* α-quartz SiO<sub>2</sub>(10-10) with 7.6 vicinal silanols per 100 Å², etch step (*O)3Si(OH) + HF(g) + H2O(g) → (*O)2SiF(OH) + *OH + H2O(g) (HF breaking the Si-O back bond, with H2O as the proton's relay), 1.31 nm² cell: r²SCAN+rVV10 (remark: not checked against measurements) simultaneous adsorption energy of both reactant molecules (below zero when bound) -1.47 eV, reaction energy from separated reactants to separated products 0.17 eV, reaction energy E<sub>rxn</sub> (separated reactants to separated products, best of the sites sampled) -0.46 eV, reaction energy before product desorption (relative to isolated reactants) -0.37 eV
* amorphous Si3N4 with 4.3 NH2 and 4.3 NH per nm², etch step (*N)3SiF + HF(g) + HF(g) → (*N)2SiF2 + *NH + HF(g) (HF breaking the Si-N back bond, with a second HF as the proton's relay), at the Si that starts bonded to F at 1.60, N at 1.73, N at 1.76 and N at 1.78 Å, whose 1.78 Å bond breaks, 1.16 nm² cell: r²SCAN+rVV10 (remark: not checked against measurements; a proton is already shared or passed in the adsorbed state; one patch of a glass that a learned potential made; one site of one small amorphous model; the surface is metastable, as it has a lower form) simultaneous adsorption energy of both reactant molecules (below zero when bound) -1.68 eV